{"compound": "Y-Au compound YAu6", "space_group": "R-3, #148", "method": "r²SCAN", "share of sunlight that a flat surface absorbs [%]": 37, "plasmonic quality −ε1/ε2 at 633 nm": 0.32, "reflectance at 633 nm [%]": 59, "transmittance of daylight through a film 10 nm thick [%]": 27}
{"compound": "NaBiTe2", "space_group": "R-3m", "method": "r2SCAN+rVV10", "net magnetic moment [μB/atom]": 0.00}
{"compound": "CaNH", "space_group": "R3m", "method": "optB86b-vdW", "volume [Å³/atom]": 11.1}
{"compound": "Li3NbOCl5", "space_group": "P2/m", "method": "r2SCAN+rVV10", "formation energy [eV/atom]": -2.09}
{"compound": "LaTc2Si2B", "space_group": "P4/mmm, #123", "method": "r²SCAN", "volume [Å³/atom]": 16.1}
{"compound": "Hf-Re compound HfRe2", "space_group": "Fd-3m, #227", "method": "anisotropic Eliashberg theory in PBEsol", "superconducting temperature by anisotropic Eliashberg theory [K]": 13.3, "measured": "HfRe2 (C14, P63/mmc): superconducting temperature = 4.8 K"}
{"compound": "barium actinium platinum antimonide BaAcPt2Sb2", "space_group": "P-3m1, #164", "method": "GGA-PBEsol", "density [g/cm³]": 9.96, "states at Fermi level [per eV per atom]": 0.26}
{"compound": "potassium protactinium oxide KPaO3", "space_group": "P4/mbm, #127", "method": "r²SCAN", "calculated band gap [eV]": 3.43}